[DFT-r2SCAN] (112̄0)-oriented rhombohedral Al₂O₃ surface in R3̄c, corundum lattice, 16.6 Å slab model relaxed with 1×1 periodicity, cleavage through a 0.54 Å gap between atomic layers, outermost layer O on each side, Al atom 0.98 Å deeper than the outermost atom: z − z_bulk (z along the outward surface normal) = -0.06 angstrom, lateral atomic relaxation from the bulk-truncated position = 0.11 angstrom, Bader charge = 2.50 e, closest Al-O contact = 1.838 angstrom
[DFT-r2SCAN] (100)-oriented cubic NiAl surface in Pm3̄m, slab thickness 17.2 Å, surface cell 1×1, ions relaxed, plane spacing d = 1.43 Å at the cut, as-cut terminations Ni and Al, Ni side, Al atom at depth 1.28 Å (outermost atom at 0) (remark: r2SCAN probably overstates the clean faces' magnetism): z − z_bulk (z along the outward surface normal) = 0.05 angstrom, lateral atomic relaxation from the bulk-truncated position = 0.00 angstrom, Bader charge = 1.87 e, closest Al-Ni contact = 2.395 angstrom
[DFT-PBEsol] hexagonal Ru in P6₃/mmc, step along [0001] on the (10-10) surface, single-height step modelled by the stepped (61̄5̄0) surface without reconstruction, terraces 14.8 Å across ending in two closely spaced planes, edge termination most favoured by PBEsol, whose most undercoordinated atom is 7-coordinate Ru, averaged across the 7-coordinate Ru atoms counting neighbours out to 3.15 Å: displacement Δz from the ideal bulk site along the outward normal of the vicinal surface = -0.14 angstrom, average bond length change relative to bulk = -1.9 %, occupied d-band center relative to the Fermi level = -2.51 eV
[DFT-PBEsol] cubic TiN in Fm3̄m, step along [011] on the (100) surface, unreconstructed monolayer-high step on vicinal (5 1̄ 1) with 7.4 Å wide terraces, second most favorable edge termination in PBEsol at the midpoint of the chemical potential range, 3-fold Ti as its least coordinated atom, N-deficient by 0.5 atoms per step repeat compared with bulk plus terraces, at the 3-fold coordinated Ti atom with a 2.53 Å bond cutoff: displacement Δz from the ideal bulk site along the outward normal of the vicinal surface = -0.18 angstrom, average bond length change relative to bulk = -6.3 %, occupied d-band center relative to the Fermi level = -2.85 eV
[DFT-PBEsol] Cu in Fm-3m, step along [1-10] on the (110) surface, unreconstructed, one layer high, from the vicinal (3 3 -1) surface with terraces 5.3 Å wide, for the Cu atom with 7 neighbours within 3.03 Å: displacement Δz from the ideal bulk site along the outward normal of the vicinal surface = -0.13 angstrom, average bond length change relative to bulk = -1.8 %, occupied d-band center relative to the Fermi level = -2.43 eV
[r²SCAN+rVV10] WSe2 in P63/mmc, (0001) surface, 2H polytype, 26.3 Å slab, relaxed in the 1×1 cell, cut between atomic planes 3.25 Å apart, with Se outermost on both sides, for the outermost Se atom: z − z_bulk (z along the outward surface normal) = 0.00 angstrom, lateral atomic relaxation from the bulk-truncated position = 0.00 angstrom, Bader charge = -0.57 e, closest Se-W contact = 2.53 angstrom
[DFT-PBEsol] cubic RuAl in Pm3̄m, step along [011] on the Al-ended (100) surface, unreconstructed, one layer high, from the vicinal (5 -1 1) surface with terraces 10.5 Å wide, second lowest-energy edge termination in PBEsol at midway chemical potentials, whose least coordinated atom is Al with 4 neighbours, with 1 more Al atom per period than the crystal and its terraces would have, mean over the Ru atoms with 13 neighbours within 3.09 Å: displacement Δz from the ideal bulk site along the outward normal of the vicinal surface = 0.06 angstrom, average bond length change relative to bulk = -0.4 %, occupied d-band center relative to the Fermi level = -2.35 eV
[DFT-PBEsol] MoSi₂, step along [001] on the (110) surface, C11b structure, unreconstructed, one layer high, from the vicinal (310) surface with terraces 4.5 Å wide, for the Mo atom with 6 neighbours within 3.13 Å: displacement Δz from the ideal bulk site along the outward normal of the vicinal surface = -0.14 angstrom, average bond length change relative to bulk = -3.1 %, occupied d-band center relative to the Fermi level = -2.14 eV
[DFT-PBEsol] cubic Ir in Fm3̄m, step along [010] on the (100) surface, vicinal (401), 7.7 Å terraces, step height 1 ML, no reconstruction, avg. over Ir sites with CN = 8 for r_cut = 3.25 Å: displacement Δz from the ideal bulk site along the outward normal of the vicinal surface = -0.10 angstrom, average bond length change relative to bulk = -1.6 %, occupied d-band center relative to the Fermi level = -3.02 eV
[DFT-PBEsol] cubic Ta in Im3̄m, step along [1-10] on the (110) surface, Ta atom coordinated by 13 atoms within 3.41 Å, non-reconstructed (3 3 2̄) vicinal with single-height steps separating terraces of width 4.9 Å: displacement Δz from the ideal bulk site along the outward normal of the vicinal surface = 0.10 angstrom, average bond length change relative to bulk = -0.5 %, occupied d-band center relative to the Fermi level = -1.79 eV
[DFT-PBEsol] cubic Al in Fm3̄m, B step (close-packed, with a triangular microfacet) on the (111) surface, vicinal (221), 8.2 Å terraces, step height 1 ML, no reconstruction, avg. over Al sites with CN = 9 for r_cut = 3.41 Å: displacement Δz from the ideal bulk site along the outward normal of the vicinal surface = 0.01 angstrom, average bond length change relative to bulk = -0.6 %
[DFT-PBEsol] CoSi2, open step along [11-2] on the (111) surface, fluorite structure, unreconstructed, terrace ending in a whole Si-Co-Si layer, one layer high, from the vicinal (375) surface with terraces 9.4 Å wide, second lowest-energy edge termination in PBEsol at midway chemical potentials, whose least coordinated atom is Si with 5 neighbours, stoichiometric, mean over the Si atoms with 6 neighbours within 2.76 Å: displacement Δz from the ideal bulk site along the outward normal of the vicinal surface = -0.16 angstrom, average bond length change relative to bulk = -2.5 %
[DFT-PBEsol] cubic Mo in Im3̄m, step along [010] on the (100) surface, vicinal (901), 14.1 Å terraces, step height 1 ML, no reconstruction, avg. over Mo sites with CN = 13 for r_cut = 3.25 Å: displacement Δz from the ideal bulk site along the outward normal of the vicinal surface = 0.04 angstrom, average bond length change relative to bulk = -0.7 %, occupied d-band center relative to the Fermi level = -2.81 eV
[DFT-r2SCAN] (110)-oriented cubic PbTe surface in Fm3̄m, 16.2 Å slab, relaxed in the 1×1 cell, cut between atomic planes 2.31 Å apart, with Pb and Te outermost on both sides, on one of the slab's two faces, for the Te atom 0.37 Å below the outermost atom: z − z_bulk (z along the outward surface normal) = 0.20 angstrom, lateral atomic relaxation from the bulk-truncated position = 0.44 angstrom, Bader charge = -0.72 e, closest Te-Pb contact = 3.055 angstrom
[DFT-r2SCAN] (111)-oriented cubic CoAl surface in Pm3̄m, slab thickness 16.3 Å, surface cell 1×1, ions relaxed, plane spacing d = 0.81 Å at the cut, as-cut terminations Al and Co, Al side, Co atom at depth 2.48 Å (outermost atom at 0) (remark: r2SCAN probably overstates the clean faces' magnetism): z − z_bulk (z along the outward surface normal) = -0.04 angstrom, lateral atomic relaxation from the bulk-truncated position = 0.00 angstrom, Bader charge = -1.82 e, closest Co-Al contact = 2.398 angstrom, local magnetic moment = 0.10 μ_B
[DFT-PBEsol] Ag in Fm-3m, kink in the step along [011] on the (100) surface, unreconstructed, from the vicinal (29 -5 3) surface with kinks 11.5 Å apart and terraces 10.4 Å wide, for the Ag atom with 9 neighbours within 3.44 Å: displacement Δz from the ideal bulk site along the outward normal of the vicinal surface = 0.04 angstrom, average bond length change relative to bulk = -0.2 %, occupied d-band center relative to the Fermi level = -4.11 eV
[DFT-PBEsol] WSi₂, step along [1-11] on the (110) surface, C11b structure, unreconstructed, one layer high, from the vicinal (3 2 -1) surface with terraces 9.8 Å wide, second lowest-energy edge termination in PBEsol at midway chemical potentials, whose least coordinated atom is Si with 5 neighbours, with 1 more Si atom per period than the crystal and its terraces would have, for the Si atom with 5 neighbours within 3.13 Å: displacement Δz from the ideal bulk site along the outward normal of the vicinal surface = 0.13 angstrom, average bond length change relative to bulk = 1.4 %
[DFT-PBEsol] NiSi2, B step (close-packed, with a triangular microfacet) on the (111) surface, fluorite structure, unreconstructed, terrace ending in a whole Si-Ni-Si layer, one layer high, from the vicinal (331) surface with terraces 7.7 Å wide, third lowest-energy edge termination in PBEsol at midway chemical potentials, whose least coordinated atom is Si with 4 neighbours, with 1 more Si atom per period than the crystal and its terraces would have, for the Si atom with 4 neighbours within 2.80 Å: displacement Δz from the ideal bulk site along the outward normal of the vicinal surface = 0.00 angstrom, average bond length change relative to bulk = -4.3 %
[DFT-PBEsol] cubic Rh in Fm3̄m, open step along [11-2] on the (111) surface, Rh atom coordinated by 11 atoms within 3.20 Å, non-reconstructed (243) vicinal with single-height steps separating terraces of width 8.0 Å: displacement Δz from the ideal bulk site along the outward normal of the vicinal surface = 0.04 angstrom, average bond length change relative to bulk = -0.2 %, occupied d-band center relative to the Fermi level = -2.92 eV
[DFT-r2SCAN] (110)-oriented cubic Al₃Sc surface in Pm3̄m, L12 structure, 17.3 Å slab, relaxed in the 1×1 cell, cut between atomic planes 1.44 Å apart, with Al and Sc outermost on one side and Al on the other, on the side cut with Al outermost, for the Al atom 1.19 Å below the outermost atom: z − z_bulk (z along the outward surface normal) = 0.21 angstrom, lateral atomic relaxation from the bulk-truncated position = 0.00 angstrom, Bader charge = -0.11 e, closest Al–Al separation = 2.736 angstrom
[DFT-r2SCAN] NaCl in Fm-3m, (210) surface, 16.3 Å slab, relaxed in the 1×1 cell, cut between atomic planes 1.25 Å apart, with Na and Cl outermost on both sides, for the Na atom 0.16 Å below the outermost atom: z − z_bulk (z along the outward surface normal) = -0.11 angstrom, lateral atomic relaxation from the bulk-truncated position = 0.16 angstrom, Bader charge = 0.89 e, closest Na-Cl contact = 2.653 angstrom
[DFT-r2SCAN] (100)-oriented cubic MgO surface in Fm3̄m, Mg atom 2.12 Å beneath the outermost atom of a relaxed 1×1 slab, Mg–O-terminated on both sides, thickness 16.8 Å, interlayer spacing 2.10 Å at the cleavage plane: z − z_bulk (z along the outward surface normal) = 0.00 angstrom, lateral atomic relaxation from the bulk-truncated position = 0.00 angstrom, Bader charge = 1.67 e, closest Mg-O contact = 2.098 angstrom
[DFT-r2SCAN] (101̄0)-oriented hexagonal WC surface in P6̄m2, structure type: WC, slab: 17.7 Å, cell: 1×1 (relaxed), plane spacing at cut: 1.68 Å, terminations: C and W (opposite sides), face: C-terminated, site: W, depth below outermost atom: 0.61 Å: z − z_bulk (z along the outward surface normal) = 0.03 angstrom, lateral atomic relaxation from the bulk-truncated position = 0.00 angstrom, Bader charge = 1.66 e, closest W-C contact = 2.12 angstrom
[DFT-r2SCAN] (111)-oriented cubic SiC surface in F4̄3m, 20.1 Å slab, relaxed (1×1) cell, cleaved between planes 1.89 Å apart, Si- and C-terminated faces, C atom 2.36 Å below the topmost atom of the C-terminated face (remark: may depend on the slab's thickness): z − z_bulk (z along the outward surface normal) = -0.01 angstrom, lateral atomic relaxation from the bulk-truncated position = 0.00 angstrom, Bader charge = -2.67 e, closest C-Si contact = 1.879 angstrom, local magnetic moment = 0.10 μ_B